Computed values

When Al9 Nb2 Ti1 [Fmmm, No. 69] (pressure: 5 GPa) is calculated with r²SCAN, the DOS within ~0.4 eV of EF is 0.259 states/eV per atom.
When Pt3Se8 [R-3] is calculated with vdW-DF2, the DOS within ~0.4 eV of EF is 0.696 states/eV per atom.
When SnGeMnTe4 [Cm] is calculated with GGA-PBEsol, the DOS within ~0.4 eV of EF is 0.450 states/eV per atom, the spin polarisation in the vicinity of the Fermi level is 15.88 %, the G_Hill is 11.90 GPa, the aggregate Young's modulus Y (VRH) is 32.31 GPa, the ω_max(Γ) of the simulation cell is 201.4 1/cm and the highest spin moment of any atom is 3.571 μ_B.
We ran HISS on Au3 Pd1 [Fmmm, No. 69] and found that its DOS within ~0.4 eV of EF is 0.217 states/eV per atom.